First-principles data

Crystal; Case; Theory; Remark; Quadrupole coupling C_Q of ¹⁷O [MHz]
a-InGaZnO4 (cooling rate 3 K/ps); O atom (bonded to 2 In and 2 Zn at 1.97 to 2.21 Å), defect-free, melt-quenched sample 8; r²SCAN with semicore states; "such values missed their lab check; a learned potential made the glass"; 1.11